Computed values

DFT-PBEsol predicts that LaRhP (P6_3/mmc, #194) has an E_f of -1.26 eV per atom.
DFT-PBEsol gives NaBe4As3 (R-3m, #166) an E_f of -0.19 eV per atom.
MACE-MPA-0 (machine-learned potential) gives Mg2PbGeO4 (Cm, #8) (remark: doubtful: it relaxed to a cell whose proportions differ from the given one's by over 8%) an E_f of -1.78 eV per atom.
DFT-PBEsol gives InAl3N3P (Cm) an E_f of -0.64 eV per atom.
hybrid DFT (HSE06) predicts that HfNb3C2P2 (P3m1) has an E_f of -1.04 eV per atom.
MS2 predicts that Cd2Pb3S3Se2 (R-3m, #166) (remark: doubtful: it includes the strain energy of another functional's geometry) has an E_f of -0.52 eV per atom.
DFT-PBEsol predicts that MgHgZn4Te6 (P3m1, #156) has an E_f of -0.41 eV per atom.
DFT (r2SCAN) gives SnCl2F (I4/mmm, #139) an E_f of -1.54 eV per atom.
MACE-MPA-0 (machine-learned potential) gives CoPdPt6Ni6 (Cm, #8) an E_f of 0.01 eV per atom.
DFT (r2SCAN) predicts that Sr4In2Ge2BiAs (Pm, #6) (remark: doubtful: it includes the strain energy of another functional's geometry) has an E_f of -0.78 eV per atom.
PET-OMat-S (machine-learned potential) gives ZrTaC2 (P-3m1) an E_f of -0.79 eV per atom.
DFT (LDA) gives ZrSPo (Pnma, #62) an E_f of -1.26 eV per atom.
DFT (LDA) gives SrTaBiO6 (P312, #149) (remark: doubtful: it includes the strain energy of another functional's geometry) an E_f of -2.46 eV per atom.
r²SCAN+D3(BJ) predicts that ordered BiTeI0.5Cl0.5 (P3m1, #156) has an E_f of -0.61 eV per atom.
DFT (r2SCAN) predicts that Sn2Ge3SSe4 (R3m) has an E_f of -0.26 eV per atom.
DFT-PBEsol gives CePtSi (P6_3/mmc, #194) an E_f of -1.08 eV per atom.
rMS-RPBEl gives AgAl2Te4 (P-42m, #111) an E_f of -0.33 eV per atom.
PET-OMat-S (machine-learned potential) gives ordered TiVSi0.5Ge0.5 (I4mm, #107) an E_f of -0.62 eV per atom.
DFT-PBEsol gives BaCeCo2O6 (P4/mmm, #123) an E_f of -2.09 eV per atom.
DFT (r2SCAN) predicts that MgMn2GeO6 (R3, #146) (remark: not the ground state) has an E_f of -2.23 eV per atom.
MACE-MPA-0 (machine-learned potential) predicts that Ag7Ga (Fmmm, #69) has an E_f of -0.02 eV per atom.
DFT (r2SCAN) gives Mg2Hg4SSe5 (P3m1, #156) an E_f of -0.64 eV per atom.
DFT-PBEsol predicts that ordered InP0.6Sb0.4 (Imm2, #44) has an E_f of -0.12 eV per atom.
DFT (r2SCAN) gives CsRuO3 (R-3m, #166) an E_f of -1.35 eV per atom.